According to r2SCAN meta-GGA, a VIr contact to β-Ga2O3(100) has an interfacial energy of 1.19 J/m2. At the r2SCAN+rVV10 with HSE06 band edges level, a cubic BN(100)/cubic CaSe(100) heterostructure shows a valence band offset E_v(BN) − E_v(CaSe) of -0.61 eV and a conduction band offset E_c(BN) − E_c(CaSe) of 2.33 eV. According to r2SCAN+rVV10, a film of orthorhombic Ag3PS4(110) on rhombohedral RbLuSe2(10-11) has a work of separation per unit area of 0.40 J/m2, a minimum interfacial distance of 2.57 Å and an interface dipole potential step ΔV of 0.85 eV. According to HSE06 hybrid DFT, Ge on (111) Si with C substitution for either Ge or Si at the interface (1.95×10¹⁴ per cm²) has an energy on the substitutional site in the interior of Si relative to the main interface site of 0.07 eV, an energy for Si-site substitution in the second atomic layer of Si with respect to the main interfacial site of 0.05 eV, an energy of the substitutional solute in the first atomic layer on the Ge side, relative to the primary interface site of 0.00 eV and an energy on the substitutional site in the interior of Ge relative to the main interface site of 0.23 eV.